| Crystal | Symmetry | System | Theory | Remark | Result |
|---|---|---|---|---|---|
| cubic gold | Fm-3m | unsupported Ø 1.56 nm nanowire with [100] axial orientation, made, 45 atoms per unit cell, T = 300 K, transport along the wire axis | DFT-r2SCAN | not checked against measurements | ballistic Landauer conductance 16.9 G₀; ballistic conductance per unit cross-sectional area 0.685 ×10¹⁵ S/m²; area-normalized ballistic conductance relative to bulk 0.790; conductivity normalised by its bulk value at the same constant τ 0.686 |
| one Sc atom on defect-free freestanding single-layer 1T-PtSe2 | - | - | HSE06+rVV10 on r2SCAN+rVV10 geometries | not checked against measurements; may not be converged; a trap on the path costs more to leave | trans-sheet penetration energy barrier measured from the as-landed position 0.40 eV |
| hydroxylated α-Al2O3(0001) with 15.3 bridging OH/nm² | - | reaction O-H* + Mo(NtBu)2(NMe2)2 → O-Mo(NtBu)2(NMe2)* + HNMe2 (first ligand exchange), 1.37 nm² surface cell | transition-state theory on rev-vdW-DF2//r2SCAN+rVV10 | r2SCAN+rVV10 missed its lab check on barriers | log10 k_ads→TS (k in s⁻¹) at 100 °C 2.4; log10 k_ads→TS (k in s⁻¹) at 200 °C 4.3; log10 k_ads→TS (k in s⁻¹) at 300 °C 5.5; log10 k_ads→TS (k in s⁻¹) at 400 °C 6.4 |
| gas-phase dissociative electron attachment e⁻ + TeH(NMe2) → Te(NMe2)⁻ + H | - | - | CCSD(T)//ωB97X-D3(BJ) | not checked against measurements | E_th (thermochemical, 0 K) 0.88 eV |